{"compound": "titanium diselenide", "system": "isolated sheet", "method": "DFT (PBEsol)", "energy of formation [eV per atom]": -1.11}
{"compound": "Lu₃Mn₂O₇", "space_group": "I4/mmm", "method": "DFT (r2SCAN)", "largest spin moment on one atom [μB]": 4.040}
{"compound": "AgPb3", "space_group": "I4/mmm", "system": "+1.5% biaxial strain in the (100) plane", "method": "DFT (PBE)", "density of states within about 0.2 eV of the Fermi level [states/eV per atom]": 0.412, "mean Fermi velocity [10⁵ m/s]": 9.903, "energy relative to the unstrained cell [meV/atom]": 0.247, "mean in-plane stress, positive in tension [GPa]": 0.254}
{"compound": "CoTiO2Br2", "system": "sheet", "method": "RPBE", "net moment [μB per atom]": 0.50}